Q: What does r2SCAN+rVV10 give for the reaction O(surface) + 2 HF(g) → 2 F(surface) + H2O(g) on rearranged form of fluorinated wurtzite ZnO(10-10), with F, after replacing 0.7 O per nm² by 2 F each (1.34 nm² cell) (remark: not checked against measurements; a rebuilt layer, which a real surface needn't reach)?
A: The cumulative average reaction energy up to this coverage, starting from zero is -1.71 eV.

Task: estimate the HSE06 ΔSCF on r2SCAN geometries result for Nb replacing Ge (NbGe) in rutile GeO2 (P42/mnm) (charge +1, atom: O with 2 Ge at 1.89 Å and 1 Nb at 1.97 Å, 2.0 Å from the defect) (remark: such values missed their lab check).
Answer: ΔE_B(O 1s) relative to the perfect crystal 0.48 eV

Q: What does optB88-vdW//r2SCAN+rVV10 give for the reaction Hf(NEtMe)4 → Hf(NEtMe)3* + NEtMe* (Hf(NEtMe)4 = tetrakis(ethylmethylamido)hafnium) at a full inhibitor layer of acetic acid (bound by AcOH → C2H3O2* + ½ H2; 6.7 per nm²), less one molecule per cell, on bare Cu(111) surface (lateral cell area: 1.48 nm²) (remark: not checked against measurements; the inhibitors move aside, over an unknown barrier)?
A: The ΔE‡ relative to the separated reactants is 0.35 eV, the activation energy from the adsorbed state is 1.33 eV, the change in transition-state energy on inhibition, inhibited minus uninhibited, most favourable site on each surface is 1.45 eV and the reaction energy before product desorption, relative to the separated reactants is -1.28 eV.

Task: estimate the r2SCAN result for a Ga atom (neighbours O at 1.83, 1.91, 1.93, 1.99 and 2.08 Å; nearest metal Zn at 2.74 Å) in amorphous In-Ga-Zn oxide (In:Ga:Zn = 1:3:6) (defect-free, quenched sample 4) (remark: not checked against measurements; a learned potential made the glass).
Answer: initial-state Ga 1s core-level binding energy shift relative to the Ga average in the defect-free film 0.01 eV

Q: What does HSE06 on r2SCAN geometries give for an O atom (bonded to 1 In and 2 Ga at 1.83 to 2.25 Å) in amorphous InGaZnO4 cooled from the melt at 270 K/ps (non-defective cell, melt-quench realization 8) (remark: such values missed their lab check; a learned potential made the glass; the sign means little, as η is near 1)?
A: The NQCC C_Q for ¹⁷O is -3.94 MHz.

Task: estimate the r2SCAN result for HfO2 (P21/c) (monoclinic baddeleyite, a < b < c, β = 100°, under uniaxial compressive stress along [100]).
Answer: transverse strain ε_⊥ orthogonal to [010] and the load under an applied compressive strain of 0.8% 0.1 %, transverse strain ε_⊥ orthogonal to [010] and the load under an applied compressive strain of 2% 0.2 %, transverse strain ε_⊥ orthogonal to [010] and the load under an applied compressive strain of 4% 0.3 %, transverse strain ε_⊥ orthogonal to [010] and the load under an applied compressive strain of 6% 0.5 %, transverse strain ε_⊥ orthogonal to [010] and the load under an applied compressive strain of 8% 0.8 % and transverse strain ε_⊥ orthogonal to [010] and the load under an applied compressive strain of 10% 1.3 %

Q: What does transition-state theory on HSE06-D3(BJ)//r2SCAN+rVV10 give for the reaction Ru(EtCp)* + H2 → RuH* + EtCpH on hydroxylated monoclinic ZrO2(-111), with 4.5 bridging OH per nm², carrying the product of O-H* + Ru(EtCp)2 → O-Ru(EtCp)* + EtCpH (1.33 nm² periodic slab, gas held at 10 Pa) (remark: not checked against measurements; a lower path may exist; the precursor's own reaction is doubtful)?
A: The Arrhenius activation energy for reaction from the adsorbed state (250 °C) is 1.39 eV, the log10 k_fwd (k_fwd in s⁻¹, adsorbed reactant) at 250 °C is -0.5, the log10 k_r (reverse reaction, k_r in s⁻¹) at 250 °C is 0.8 and the log10 of the forward turnover frequency in s⁻¹ at 250 °C, neglecting the reverse reaction is -9.6.

Q: What does PBEsol ΔSCF on r2SCAN+rVV10 geometries give for a Cl atom (in Cl3Si; bonded to Si; one of 3 alike) of reacted SiCl4 (split into Cl3Si (on O) and Cl (on Si)) on amorphous SiO2 with 4.1 Si-CH3 per nm² (coverage 0.69 per nm²) (remark: its lab check passed, but had no case like this; one small patch, and a learned potential made the glass; other products may be lower)?
A: The Cl 2p3/2 BE (vs. E_vac of the adsorbate-free surface, one-point calibration to experiment) is 205.29 eV.

Q: What does PBEsol + transition-state theory with r2SCAN vibrations give for interstitial Au in AuAl (P21/m) (cell with β = 92°) (remark: the same calculation in r2SCAN missed its lab check on diffusion in compounds)?
A: The log10 of the defect diffusion coefficient along the b axis in cm²/s at 300 °C is -6.8.

Q: What does DD-PBE0 give for a-In-Zn-O (In:Zn = 1:3) containing an Cl_i defect (Fermi energy at E_C, chemical potential set by ½Cl2) (remark: a learned potential made the glass; not checked against measurements)?
A: The standard deviation of the defect formation energy across sites (q = -1) is 0.21 eV.

Q: What does r2SCAN+rVV10//rev-vdW-DF2 give for IrH(PF3)4 adsorbed on Si-terminated IrSi(011) (axes b < a < c) precovered with 5.1 Cl per nm² (simulation cell of 1.57 nm² in the surface plane) (remark: the same calculation in rev-vdW-DF2 missed its lab check on clean surfaces; it binds differently on the clean surface)?
A: The weakening of adsorption relative to the clean surface (positive if weaker) is 0.72 eV.

Task: estimate the PBE0-D3(BJ)//ωB97X-D3(BJ) result for the SiFClI + Br⁺ + 2e⁻ channel in the electron ionization of gas-phase SiFClBrI (remark: not checked against measurements).
Answer: 0 K thermochemical threshold energy 15.58 eV